Simulation summary

[ωB97M-V/C-PCM//B3LYP-D4] rupture of the In–O linkage in [In(OH)3-OSi(OH)3]⁻, a cluster model of indium silicate, on reaction with HF2⁻ under aqueous conditions, 3 further explicit waters, etchant at 1 mol/L, a path on which the metal first binds the new group (remark: this method missed its lab check; the change with temperature is unreliable; continuum solvation is poor at so high a charge; the metal has fewer neighbors than in many solids, so may react far more easily than its film; the metal may hold too few waters; ωB97M-V's barriers on metals are below measured ones; forms with a further bridge, which can be much lower, were left out): log10 of the Eyring rate per bond in s⁻¹ (80 °C, 1 mol/L of etchant) = 9.3
[ωB97M-V/C-PCM//B3LYP-D4] the aqueous cleavage of the Sn-O bond of Sn(OH)2F-OSn(OH)3 (a cluster model of SnO2) by HF with H3O⁺, 3 further explicit waters, etchant at 1 mol/L, its parts already together, a path on which the metal first binds the new group (remark: this method missed its lab check; the change with temperature is unreliable; the metal has fewer neighbors than in many solids, so may react far more easily than its film; the metal may hold too few waters; ωB97M-V's barriers on metals are below measured ones; forms with a further bridge, which can be much lower, were left out): log10 of the Eyring rate per bond in s⁻¹ (80 °C, 1 mol/L of preassociated etchant) = 1.2
[PBE0-D3(BJ)/SMD//B3LYP-D4] Si–N bond cleavage by aqueous NH2O⁻ in the silicon nitride cluster model Si(NH2)3-N(SiH3)2, 3 further explicit waters, etchant at 1 mol/L, associative path (remark: this method missed its lab check; the change with temperature is unreliable; ωB97M-V's Si-N barriers are far below those from measured etch rates): log10 of the Eyring rate per bond in s⁻¹ (80 °C, 1 mol/L of etchant) = -2.4
[PBE0-D3(BJ)/SMD//B3LYP-D4] the aqueous cleavage of the Si-O bond of Si(OSiH3)2(OH)-OSiH3 (a cluster model of SiO2) by F⁻ with NH4⁺, 3 further explicit waters, etchant at 1 mol/L, its parts already together, associative path (remark: this method missed its lab check; the change with temperature is unreliable): log10 of the Eyring rate per bond in s⁻¹ (80 °C, 1 mol/L of preassociated etchant) = 0.6
[DLPNO-CCSD(T)/CBS//B3LYP-D4 plus ωB97M-V/SMD solvation] wet-etch reaction in which aqueous HF2⁻ breaks the Si-Si bond of silicon modeled as a Si(OH)3-SiH2OH cluster, 3 further explicit waters, etchant at 1 mol/L, associative path (remark: this method missed its lab check; the change with temperature is unreliable): log10 of the Eyring rate per bond in s⁻¹ (80 °C, 1 mol/L of etchant) = 0.7
[r2SCAN-D4/SMD//B3LYP-D4] the aqueous cleavage of the Si-H bond of SiH2(GeH3)-H (a cluster model of SiGe) by HF2⁻, 3 further explicit waters, etchant at 1 mol/L, associative path (remark: this method missed its lab check; the change with temperature is unreliable): log10 of the Eyring rate per bond in s⁻¹ (80 °C, 1 mol/L of etchant) = 2.3
[PBE0-D3(BJ)/SMD//B3LYP-D4] wet-etch step in which aqueous OH⁻ breaks the Si-O bond of the SiO2 cluster model Si(OH)3-OSi(OH)3, 2 further explicit waters, etchant at 1 mol/L, associative path (remark: this method missed its lab check; the change with temperature is unreliable): log10 of the Eyring rate per bond in s⁻¹ (80 °C, 1 mol/L of etchant) = 5.6
[r2SCAN-D4/SMD//B3LYP-D4] aqueous cleavage of the Si-O bond of Si(CH=CH2)(OH)2-OSiH3 (a cluster model of a low-k film or a silane's monolayer) by HF with H3O⁺, 3 further explicit waters, etchant at 1 mol/L, its parts already together, associative path (remark: this method missed its lab check; the change with temperature is unreliable): log10 of the Eyring rate per bond in s⁻¹ (80 °C, 1 mol/L of preassociated etchant) = 2.2
[r2SCAN-D4/SMD//B3LYP-D4] aqueous Si(GeH3)2F-GeH3 + F⁻ reaction (Si–Ge cleavage, SiGe cluster model), 3 further explicit waters, etchant at 1 mol/L, associative path (remark: this method missed its lab check; the change with temperature is unreliable; ωB97M-V's barriers for Ge and SiGe are far above those from measured etch rates): log10 of the Eyring rate per bond in s⁻¹ (80 °C, 1 mol/L of etchant) = 4.1
[r2SCAN-D4/SMD//B3LYP-D4] H3O⁺-promoted hydrolysis of the Ge–F bond of Ge(OH)3-F in aqueous acid, 3 further explicit waters, etchant at 1 mol/L, associative path (remark: this method missed its lab check; the change with temperature is unreliable; probably too high, as the hydronium must stay beside the bond): log10 of the Eyring rate per bond in s⁻¹ (80 °C, 1 mol/L of etchant) = 2.8, log10 of the Eyring rate per bond in s⁻¹ (160 °C, 1 mol/L of etchant) = 2.6
[LC-ωPBE-D3(BJ)/SMD//B3LYP-D4] the aqueous oxidation of the Si-Si bond of Si(BH3⁻)(SiH3)(OH)-SiH3 (a cluster model of silicon with boron) by HO2⁻, 3 further explicit waters, etchant at 1 mol/L, multistep oxidation (remark: this method missed its lab check; the change with temperature is unreliable; continuum solvation is poor at so high a charge): log10 of the Eyring rate per bond in s⁻¹ (80 °C, 1 mol/L of etchant) = -1.1
[PBE0-D3(BJ)/SMD//B3LYP-D4] wet-etch reaction in which aqueous OH⁻ breaks the Si-Si bond of silicon modeled as a SiH2(OH)-SiH2OH cluster, 3 further explicit waters, etchant at 1 mol/L, associative path (remark: this method missed its lab check; the change with temperature is unreliable): log10 of the Eyring rate per bond in s⁻¹ (80 °C, 1 mol/L of etchant) = 4.5
[r2SCAN-D4/SMD//B3LYP-D4] the aqueous oxidation of the Si-Ge bond of Si(GeH3)3-GeH3 (a cluster model of SiGe) by peracetic acid, 3 further explicit waters, etchant at 1 mol/L, one-step oxidation (remark: this method missed its lab check; the change with temperature is unreliable; ωB97M-V's barriers for Ge and SiGe are far above those from measured etch rates): log10 of the Eyring rate per bond in s⁻¹ (80 °C, 1 mol/L of etchant) = -1.9
[LC-ωPBE-D3(BJ)/SMD//B3LYP-D4] wet-etch step in which aqueous F⁻ breaks the Si-O bond of Si(OH)3-OGe(OH)3 (cluster model for SiGe oxide), 3 further explicit waters, etchant at 1 mol/L, associative path (remark: this method missed its lab check; the change with temperature is unreliable): log10 of the Eyring rate per bond in s⁻¹ (80 °C, 1 mol/L of etchant) = 1.6
[r2SCAN-D4/SMD//B3LYP-D4] cleavage of the Ti–O bond by HCl in water for the TiF3-OTi(OH)3 cluster model of TiO2, 3 further explicit waters, etchant at 1 mol/L, its parts already together, a path on which the metal first binds the new group (remark: this method missed its lab check; the change with temperature is unreliable; the metal has fewer neighbors than in many solids, so may react far more easily than its film; the metal may hold too few waters; ωB97M-V's barriers on metals are below measured ones; forms with a further bridge, which can be much lower, were left out): log10 of the Eyring rate per bond in s⁻¹ (80 °C, 1 mol/L of preassociated etchant) = 5.2
[PBE0-D3(BJ)/SMD//B3LYP-D4] aqueous cleavage of the Si-H bond of Si(SiH3)3-H (a cluster model of silicon) by OH⁻ with N(CH3)4⁺, 3 further explicit waters, etchant at 1 mol/L, its parts already together, associative path (remark: this method missed its lab check; the change with temperature is unreliable): log10 of the Eyring rate per bond in s⁻¹ (80 °C, 1 mol/L of preassociated etchant) = 0.6